{"formula": "Ca2Ni2Ga3", "sg": "C2/m", "case": "(100) surface, 8.9 Å film", "xc": "r²SCAN", "avg. NN distance rNN [angstrom]": 2.501, "distance between the top and bottom atomic planes of the slab [angstrom]": 7.170, "shortest interatomic distance [angstrom]": 2.378}
{"formula": "Mg2In7", "sg": "P-31m", "case": "(10-11) surface, 8.4 Å film", "xc": "r²SCAN", "avg. NN distance rNN [angstrom]": 2.978, "distance between the top and bottom atomic planes of the slab [angstrom]": 5.881, "shortest interatomic distance [angstrom]": 2.966}
{"formula": "InZr₅N₄", "sg": "C2/m", "xc": "r²SCAN", "remark": "doubtful", "avg. NN distance rNN [angstrom]": 2.279, "cell parameter a [angstrom]": 13.99}
{"formula": "RbO₂ (rubidium hyperoxide)", "sg": "C2/c", "case": "(0 1 0) face, 9.0 Å thick film", "xc": "r²SCAN", "avg. NN distance rNN [angstrom]": 1.820, "distance between the top and bottom atomic planes of the slab [angstrom]": 7.734, "shortest interatomic distance [angstrom]": 1.320}
{"formula": "CoSeBr", "sg": "Pmmn", "case": "free-standing 2D crystal, 1-layer", "xc": "r²SCAN+rVV10", "avg. NN distance rNN [angstrom]": 2.360, "height difference Δz between the highest and lowest atoms [angstrom]": 5.452, "cell parameter a [angstrom]": 3.460, "cell parameter along the b axis [angstrom]": 4.694}
{"formula": "CuCdAlTe₃(0 1 0)", "sg": "Cm", "case": "4.3 Å thick film", "xc": "HSE", "avg. NN distance rNN [angstrom]": 2.584, "distance between the top and bottom atomic planes of the slab [angstrom]": 2.923, "shortest interatomic distance [angstrom]": 2.536}
{"formula": "Ba2Pt6GeAs", "sg": "R-3m", "case": "(11-20) surface, 10.0 Å film", "xc": "r²SCAN", "avg. NN distance rNN [angstrom]": 2.601, "distance between the top and bottom atomic planes of the slab [angstrom]": 9.144, "shortest interatomic distance [angstrom]": 2.422}
{"formula": "ZrTa₂WC₄", "case": "(112̄0) thin film, thickness ≈ 8 Å, Nb substituted for the outermost Ta", "xc": "GGA-PBEsol", "avg. NN distance rNN [angstrom]": 2.116, "height difference Δz between the highest and lowest atoms [angstrom]": 6.386, "nearest-neighbour separation between a substitutional atom and the host film [angstrom]": 2.080}
{"formula": "ScFe₆Ge₄(0001)", "sg": "R3̄m", "case": "6.5 Å thick film", "xc": "r²SCAN", "remark": "not the ground state", "avg. NN distance rNN [angstrom]": 2.578, "distance between the top and bottom atomic planes of the slab [angstrom]": 5.518, "shortest interatomic distance [angstrom]": 2.541}
{"formula": "orthorhombic calcium metaplumbate(1 0 0)", "case": "8.9 Å thick film", "xc": "HSE", "avg. NN distance rNN [angstrom]": 2.126, "distance between the top and bottom atomic planes of the slab [angstrom]": 7.735, "shortest interatomic distance [angstrom]": 2.017}
{"formula": "MgAl₂GeO₆(0 1 0)", "sg": "C2/c", "case": "10.2 Å thick film", "xc": "GGA-PBEsol", "avg. NN distance rNN [angstrom]": 1.810, "distance between the top and bottom atomic planes of the slab [angstrom]": 8.623, "shortest interatomic distance [angstrom]": 1.765}
{"formula": "La₂Ni₂Zn(1 0 0)", "sg": "Immm", "case": "4.3 Å thick film", "xc": "r²SCAN", "avg. NN distance rNN [angstrom]": 2.529, "distance between the top and bottom atomic planes of the slab [angstrom]": 2.693, "shortest interatomic distance [angstrom]": 2.288}
{"formula": "Sr₂Zn₃O₅", "case": "(010) thin film, ca. 8 Å thick, in the ordered crystal's own setting, outermost Zn sites occupied by Cd", "xc": "GGA-PBEsol", "avg. NN distance rNN [angstrom]": 2.080, "height difference Δz between the highest and lowest atoms [angstrom]": 6.988, "nearest-neighbour separation between a substitutional atom and the host film [angstrom]": 2.114}
{"formula": "MgLaIrGe₂(1 0 0)", "sg": "I4̄m2", "case": "12.5 Å thick film", "xc": "r²SCAN", "avg. NN distance rNN [angstrom]": 2.633, "distance between the top and bottom atomic planes of the slab [angstrom]": 10.91, "shortest interatomic distance [angstrom]": 2.444}
{"formula": "FeAuSb4", "sg": "P21/c", "case": "(010) surface, 6.4 Å film", "xc": "GGA-PBEsol", "avg. NN distance rNN [angstrom]": 2.464, "distance between the top and bottom atomic planes of the slab [angstrom]": 4.722, "shortest interatomic distance [angstrom]": 2.430}
{"formula": "Hf₆Zr₂N(1 1 1)", "sg": "Fm3̄m", "case": "15.4 Å thick film", "xc": "r²SCAN", "avg. NN distance rNN [angstrom]": 2.419, "distance between the top and bottom atomic planes of the slab [angstrom]": 12.85, "shortest interatomic distance [angstrom]": 2.189}
{"formula": "CsO₂Cl(1 0 0)", "sg": "Cmcm", "case": "12.9 Å thick film", "xc": "r²SCAN", "avg. NN distance rNN [angstrom]": 1.946, "distance between the top and bottom atomic planes of the slab [angstrom]": 12.18, "shortest interatomic distance [angstrom]": 1.558}
{"formula": "Mn₃Fe₃Co(112̄0)", "sg": "R3m", "case": "4.9 Å thick film", "xc": "GGA-PBEsol", "remark": "not the ground state; doubtful", "avg. NN distance rNN [angstrom]": 2.315, "distance between the top and bottom atomic planes of the slab [angstrom]": 3.890, "shortest interatomic distance [angstrom]": 2.238}
{"formula": "Y2NiAs2", "sg": "P63/mmc", "case": "(11-20) surface, 6.1 Å film", "xc": "r²SCAN", "avg. NN distance rNN [angstrom]": 2.612, "distance between the top and bottom atomic planes of the slab [angstrom]": 4.300, "shortest interatomic distance [angstrom]": 2.287}
{"formula": "Ca₂PtAu(1 1 0)", "sg": "P4/mmm", "case": "12.4 Å thick film", "xc": "r²SCAN", "avg. NN distance rNN [angstrom]": 2.962, "distance between the top and bottom atomic planes of the slab [angstrom]": 10.09, "shortest interatomic distance [angstrom]": 2.855}
{"formula": "Nb₂Ru₃Al(1 1 0)", "sg": "P4/mmm", "case": "8.8 Å thick film", "xc": "r²SCAN", "avg. NN distance rNN [angstrom]": 2.593, "distance between the top and bottom atomic planes of the slab [angstrom]": 6.840, "shortest interatomic distance [angstrom]": 2.493}
{"formula": "MgPbS₂(112̄0)", "sg": "R3̄m", "case": "9.7 Å thick film", "xc": "HSE", "avg. NN distance rNN [angstrom]": 2.584, "distance between the top and bottom atomic planes of the slab [angstrom]": 8.128, "shortest interatomic distance [angstrom]": 2.486}
{"formula": "Sc₂NO(0 0 1)", "sg": "C2/c", "case": "8.9 Å thick film", "xc": "r²SCAN", "avg. NN distance rNN [angstrom]": 2.158, "distance between the top and bottom atomic planes of the slab [angstrom]": 6.728, "shortest interatomic distance [angstrom]": 2.104}
{"formula": "double perovskite Ca2FeOsO6", "sg": "P21/c", "case": "(010) surface, 11.0 Å film", "xc": "r²SCAN", "avg. NN distance rNN [angstrom]": 2.000, "distance between the top and bottom atomic planes of the slab [angstrom]": 10.24, "shortest interatomic distance [angstrom]": 1.783}
{"formula": "Cd4ZnSSe4", "sg": "R3m", "case": "(11-20) surface, 4.2 Å film", "xc": "HSE", "avg. NN distance rNN [angstrom]": 2.487, "distance between the top and bottom atomic planes of the slab [angstrom]": 2.680, "shortest interatomic distance [angstrom]": 2.382}
{"formula": "ordered Cd₀.₇₅Hg₀.₂₅Te(112̄0)", "sg": "P3m1", "case": "6.9 Å thick film", "xc": "HSE", "avg. NN distance rNN [angstrom]": 2.781, "distance between the top and bottom atomic planes of the slab [angstrom]": 4.983, "shortest interatomic distance [angstrom]": 2.751}
{"formula": "CaAuZn₃", "case": "(100) thin film, thickness ≈ 8 Å, Cu substituted for the outermost Au", "xc": "GGA-PBEsol", "avg. NN distance rNN [angstrom]": 2.592, "height difference Δz between the highest and lowest atoms [angstrom]": 5.985, "nearest-neighbour separation between a substitutional atom and the host film [angstrom]": 2.417}
{"formula": "ScZrNi₂(1 1 0)", "sg": "Fm3̄m", "case": "11.1 Å thick film", "xc": "r²SCAN", "avg. NN distance rNN [angstrom]": 2.621, "distance between the top and bottom atomic planes of the slab [angstrom]": 9.248, "shortest interatomic distance [angstrom]": 2.538}
{"formula": "CsMnVCl6", "sg": "P312", "case": "(11-20) surface, 6.3 Å film", "xc": "r²SCAN", "avg. NN distance rNN [angstrom]": 2.416, "distance between the top and bottom atomic planes of the slab [angstrom]": 6.273, "shortest interatomic distance [angstrom]": 2.207}
{"formula": "NbMo(1 1 0)", "sg": "Fd3̄m", "case": "9.0 Å thick film", "xc": "r²SCAN", "avg. NN distance rNN [angstrom]": 2.682, "distance between the top and bottom atomic planes of the slab [angstrom]": 6.846, "shortest interatomic distance [angstrom]": 2.642}
{"formula": "KAuS3", "sg": "C2/c", "case": "(001) surface, 13.8 Å film", "xc": "HSE", "avg. NN distance rNN [angstrom]": 2.346, "distance between the top and bottom atomic planes of the slab [angstrom]": 13.51, "shortest interatomic distance [angstrom]": 2.074}
{"formula": "CoVS3", "sg": "P21/m", "case": "(100) surface, 17.5 Å film", "xc": "r²SCAN", "avg. NN distance rNN [angstrom]": 2.234, "distance between the top and bottom atomic planes of the slab [angstrom]": 16.99, "shortest interatomic distance [angstrom]": 2.120}